Computed values

Calculations on Be12Ti [I4/mmm] with PW91 yield a calculated band gap of 0.00 eV.

With rev-vdW-DF2, we obtain for Ge2GaSbTe5 [Cm] (remark: doubtful: this method may have relaxed the cell to another structure than the given one) a calculated band gap of 0.00 eV.

Calculations on ScCu3Se3 [R-3] (external pressure of 5 GPa) with HSEsol yield a calculated band gap of 1.57 eV.

Calculations on Cd3Be3S5Se [P3m1] (+1% uniaxial strain parallel to [0001]) with HSE06@PBE yield a calculated band gap of 2.50 eV.

Calculations on bazirite (barium zirconium trisilicate) (-3% isotropic strain within the (0001) plane) with GGA-PBE yield a calculated band gap of 4.98 eV.

With GGA-PBE, we obtain for VCr2O6 [P4_2/mnm] a calculated band gap of 0.00 eV.

With B3LYP, we obtain for CdHgSSe [P3m1] a calculated band gap of 1.00 eV.

With GGA-PBEsol, we obtain for a sheet of GeSc2Te4 a calculated band gap of 0.73 eV.

Calculations on MgCdZn4O6 [P2/m] (-1.6% isotropic strain within the (001) plane) with GGA-PBEsol yield a calculated band gap of 0.69 eV.

With PBE+D3(BJ), we obtain for AgPbF6 [P-1] a calculated band gap of 0.00 eV.

With HSE06@PBE, we obtain for LS2 (Li2Si2O5) [Ccc2] (+1% isotropic strain within the (001) plane) a calculated band gap of 7.04 eV.

Calculations on Mg2CdZnO4 [R3m] (at 4.5 GPa) with PBE+D2 yield a calculated band gap of 1.52 eV.